Computed values

r²SCAN predicts that monoclinic Na$_{2}$Sc$_{2}$NpS$_{6}$ in C2/m has a m$_{e}$* along b of 1.7 m_0 and an electron effective mass along the a axis of 4.0 m_0. r2SCAN shifted to the HSE06 gap gives Ac2SF4 in R-3m a n(0) of 1.88, an electronic dielectric constant of 3.55, a n at 589 nm of 1.92, a birefringence in the long-wavelength limit of 0.017, a birefringence value (Δn) at λ = 589 nm of 0.022 and a ν$_{d}$ of 36. r²SCAN gives monoclinic Ti$_{5}$TaN$_{6}$ in C2/m a C46 of 40.8 GPa. r²SCAN predicts that SrAu2In2 in I4/mmm has a real part of the dielectric constant at a wavelength of 633 nm of -14 and an ε″(633 nm) of 17. r²SCAN gives rhombohedral Sr$_{3}$La$_{4}$O$_{9}$ in R3 a m$_{e}$* in the ab plane of 0.65 m_0 and an effective electron mass in the c direction of 0.69 m_0. r2SCAN+rVV10 predicts that trigonal Pb$_{2}$Fe(CN)$_{6}$ in P-3 has a Pugh ratio (K/G) of 1.61, a longitudinal sound velocity v$_{L}$ of 3.30 km/s, a transverse acoustic velocity of 1.93 km/s, an average elastic wave velocity v$_{m}$ of 2.14 km/s, a T$_{Debye}$ of 255 K and a minimum phonon thermal conductivity of 0.64 W/m·K. r²SCAN gives Ca3Tb2PuN6 in C2/m a formation energy from the elements of -1.49 eV per atom. r2SCAN+rVV10 gives triclinic C$_{15}$H$_{9}$BrCl$_{2}$O in P-1 a Pugh ratio (K/G) of 2.66, a longitudinal sound velocity v$_{L}$ of 3.30 km/s, a transverse acoustic velocity of 1.65 km/s, an average elastic wave velocity v$_{m}$ of 1.85 km/s, a T$_{Debye}$ of 246 K and a minimum phonon thermal conductivity of 0.73 W/m·K.